First-principles data

Task: estimate the B3PW91 result for Cs2PbO2 [P-1].
Answer: computed lowest direct band-gap energy E_dir 3.135 eV

Task: estimate the HISS result for C12H8AgN5O3 [C2].
Answer: computed lowest direct band-gap energy E_dir 3.819 eV and hole conductivity effective mass (directional harmonic mean) 4.543 m_e